1. SnInPd (Fmmm, orthorhombic): r²SCAN N_4d(EF) of Pd in states/(eV·Pd atom) 0.19, N_5s(EF) of In in states/(eV·In atom) 0.078, N_5p(EF) of In in states/(eV·In atom) 0.35, N_5s(EF) of Sn in states/(eV·Sn atom) 0.11, N_5p(EF) of Sn in states/(eV·Sn atom) 0.34